Computed values

Ga₃Al₃NAs₅ (space group Pm), neutral As vacancy defect (site 4 of 5), 24-atom cell, chemical potentials of the pure elements by vdW-DF3-opt1 (remark: doubtful: it includes the strain energy of another functional's geometry) => formation energy 2.46 eV
Sc₂MnAgC (space group P4/mmm), neutral Ag vacancy defect, 30-atom cell, chemical potentials of the pure elements by MS0 (remark: not the ground state; doubtful: it includes the strain energy of another functional's geometry) => formation energy 2.10 eV
Cd₆ZnS₇ (space group I4̄m2), neutral S vacancy defect (site 1 of 4), 28-atom cell, chemical potentials of the pure elements by r2SCAN+D3(BJ)-ATM => formation energy 3.01 eV
SrCuGe (space group P6̄m2), neutral Cu vacancy defect, 24-atom cell, chemical potentials of the pure elements by GGA-PBEsol (remark: doubtful) => formation energy 0.92 eV
HfRu2FeC (space group P4/mmm), neutral Hf-on-Ru antisite, 30-atom cell, from the pure elements by GGA-PBEsol => formation energy 1.36 eV
RaCuB₂O₅ (space group C2), neutral Cu self-interstitial, 27-atom cell, chemical potentials of the pure elements by r2SCAN+rVV10 => formation energy 1.73 eV
Mo₂V₂S₃Te₅ (space group P3m1), neutral Te vacancy defect (site 5 of 5), 36-atom cell, chemical potentials of the pure elements by r²SCAN (remark: doubtful: it includes the strain energy of another functional's geometry) => formation energy 0.10 eV
V3MnGa2C2 (space group P3m1), neutral H interstitial, 32-atom cell, from the pure elements by GGA-PBEsol => formation energy 0.30 eV
Pt4PdS8 (space group R-3m), neutral Pt vacancy (site 2 of 2), 26-atom cell, from the pure elements by GGA-PBEsol => formation energy 1.24 eV
NbSiSe (space group P4/nmm), neutral Nb vacancy defect, 48-atom cell, chemical potentials of the pure elements by rVV10 => formation energy 2.12 eV
Hf5VC2N4 (space group P3m1), neutral C interstitial, 48-atom cell, from the pure elements by r²SCAN => formation energy 3.50 eV
Ba₄In₂O (space group P2₁/m), neutral In on the Ba site (site 1 of 3), 28-atom cell, chemical potentials of the pure elements by HSE (remark: doubtful: it includes the strain energy of another functional's geometry) => formation energy 1.41 eV
ScPd₁₄Zn (space group P4/mmm), neutral interstitial B, 32-atom cell, chemical potentials of the pure elements by MS-PBEl (remark: doubtful: it includes the strain energy of another functional's geometry) => formation energy -1.03 eV
IrCu₂Al₉ (space group P4/mmm), neutral Al vacancy defect (site 3 of 4), 48-atom cell, chemical potentials of the pure elements by r²SCAN => formation energy 0.66 eV
Ag₇Cu₂ (space group C2/m), neutral Cu on the Ag site (site 2 of 4), copper-rich, 36 atoms/cell by GGA-PBEsol => formation energy 0.42 eV
Ti₃NbN (space group Pm3̄m), neutral N vacancy defect, 35-atom cell, chemical potentials of the pure elements by optB88-vdW (remark: doubtful: it includes the strain energy of another functional's geometry) => formation energy 4.60 eV
Nb₃WSi₂C₆ (space group P3m1), neutral C vacancy defect (site 5 of 6), 36-atom cell, chemical potentials of the pure elements by rev-vdW-DF2 (remark: doubtful: it includes the strain energy of another functional's geometry) => formation energy 1.12 eV
RhPtPd₆ (space group P4/mmm), neutral Rh vacancy defect, 32-atom cell, chemical potentials of the pure elements by HSE (remark: doubtful: it includes the strain energy of another functional's geometry) => formation energy 1.11 eV
ordered Ge₀.₃₁₂₅Si₀.₆₈₇₅ (space group Cm), neutral Ge vacancy defect (site 2 of 5), germanium-rich, 32 atoms/cell by HSE (remark: doubtful: it includes the strain energy of another functional's geometry) => formation energy 3.92 eV
GeSi3 (space group Pm), neutral Si vacancy (site 2 of 12), 32-atom cell, Ge-rich by GGA-PBEsol => formation energy 2.56 eV
Sr₃Ti₂SnO₉ (space group P3̄m1), neutral Ti on the Sr site (site 1 of 2), 30-atom cell, chemical potentials of the pure elements by PET-OMat-S (machine-learned potential) (remark: doubtful: the cell's symmetry or starting geometry may have kept it from a lower structure) => formation energy 4.05 eV
Ti₂ZnGa (space group P4/mmm), neutral Ga on the Zn site, 32-atom cell, chemical potentials of the pure elements by PET-MAD-S 1.6 (machine-learned potential) => formation energy -0.52 eV
ordered GaSe₀.₅S₀.₅ (space group R3̄m), neutral Ga vacancy defect (next to 1 Ga and 3 Se), 32-atom cell, chemical potentials of the pure elements by r2SCAN+D3(BJ) => formation energy 2.91 eV
ordered InSe₀.₈₇₅S₀.₁₂₅ (space group P3m1), neutral S on the Se site (site 5 of 7), 48-atom cell, chemical potentials of the pure elements by r2SCAN+D3(BJ) => formation energy -0.18 eV